Simulation summary

We ran r²SCAN+rVV10 on ZrGa$_{2}$I$_{6}$ (space group R-3, No. 148) and found that its one-dimensional rms displacement of Ga atoms at 0 K is 0.062 Å, its one-dimensional rms displacement of Zr atoms at 0 K is 0.043 Å and its one-dimensional rms displacement of I atoms at 0 K is 0.048 Å.